{"formula": "the reaction CH3C(O)CCHC(CCH)CH(CH)CH2* → CH3C(O)CCHC(CCH)CH(C)CH2* + H* on Ru(10-15)", "xc": "rev-vdW-DF2", "remark": "this method missed its lab check", "activation barrier relative to the adsorbed reactant [eV]": 0.41}
{"formula": "CH3CH2CH2CH2(ads) → CH3CH2CH2CH(ads) + H(ads) on TiN(100) with mixed N/Ti termination", "xc": "RPBE//rev-vdW-DF2", "activation barrier relative to the adsorbed reactant [eV]": 2.19}
{"formula": "Al(Me-amd)(C2H5)2(a) → Al(C2H5)2(a) + Me-amd(a) over Al3Sc(111) with Al/Sc termination", "case": "Me-amd: N,N'-dimethylacetamidinate", "xc": "optB88-vdW//rev-vdW-DF2", "remark": "the same calculation in rev-vdW-DF2 missed its lab check", "activation barrier relative to the adsorbed reactant [eV]": 0.24, "saddle-point energy with respect to the gaseous reactant [eV]": -1.29}
{"formula": "dissociation of adsorbed AlBrI2 into AlI2* and Br* on Al-terminated Al3Ti(110)", "xc": "optB88-vdW//rev-vdW-DF2", "remark": "the same calculation in rev-vdW-DF2 missed its lab check", "activation barrier relative to the adsorbed reactant [eV]": 0.08, "saddle-point energy with respect to the gaseous reactant [eV]": -2.24}
{"formula": "IrCl3* → IrCl2* + Cl* on Ir(111)", "xc": "r²SCAN+rVV10//rev-vdW-DF2", "remark": "the same calculation in rev-vdW-DF2 missed its lab check; it probably has a faster way to split", "activation barrier relative to the adsorbed reactant [eV]": 0.34, "saddle-point energy with respect to the gaseous reactant [eV]": -4.66}
{"formula": "reaction MoCp(CO)(NO)* → MoCp(CO)* + NO* on Mo(321)", "xc": "r²SCAN+rVV10//rev-vdW-DF2", "remark": "the same calculation in rev-vdW-DF2 missed its lab check; the barrier may be far too high, as the path may not begin at the reactant's lowest pose", "activation barrier relative to the adsorbed reactant [eV]": 0.72}
{"formula": "the reaction MoCp2* → Mo(cyclo[CCHCHCHCH])(Cp)* + H* on Si-terminated tetragonal MoSi2(112)", "xc": "r²SCAN+rVV10//rev-vdW-DF2", "remark": "the same calculation in rev-vdW-DF2 missed its lab check; the barrier may be too low, as DFT didn't follow the whole path", "activation barrier relative to the adsorbed reactant [eV]": 1.44}
{"formula": "cyclo[CH2CH2CH2CHCH]* -> cyclo[CH2CH2CHCHCH]* + H* on Si-terminated Mo5Si3(110)", "xc": "optB88-vdW//rev-vdW-DF2", "remark": "the same calculation in rev-vdW-DF2 missed its lab check", "activation barrier relative to the adsorbed reactant [eV]": 0.99, "saddle-point energy with respect to the gaseous reactant [eV]": -0.56}
{"formula": "SiH2Cl* → SiHCl* + H* on Cu(111)", "xc": "RPBE//rev-vdW-DF2", "activation barrier relative to the adsorbed reactant [eV]": 0.26}
{"formula": "reaction CH2NH2* → CH2* + NH2* on Si-terminated MnP-type RhSi(011) (axes b < a < c)", "xc": "optB88-vdW//rev-vdW-DF2", "remark": "the same calculation in rev-vdW-DF2 missed its lab check", "activation barrier relative to the adsorbed reactant [eV]": 0.83}
{"formula": "reaction (Cp)* → cyclo[CCHCHCHCH]* + H* on Ru/Si-terminated CsCl-type RuSi(110)", "xc": "RPBE//rev-vdW-DF2", "remark": "the barrier may be too low, as DFT didn't follow the whole path", "activation barrier relative to the adsorbed reactant [eV]": 1.02}
{"formula": "reaction NbCp(CO)2* → NbCp(CO)* + CO* on Si-terminated NbSi2(10-12)", "xc": "optB88-vdW//rev-vdW-DF2", "remark": "the same calculation in rev-vdW-DF2 missed its lab check; the surface itself rearranges", "activation barrier relative to the adsorbed reactant [eV]": 0.43}